ScPtP (P21/m) | r2SCAN | ρλ product along the least favorable axis 80.6 ×10⁻¹⁶ Ω m²
InMnMgS4 (Imma) | r2SCAN | ρλ product along the least favorable axis 99.1 ×10⁻¹⁶ Ω m² | current spin polarization 100 %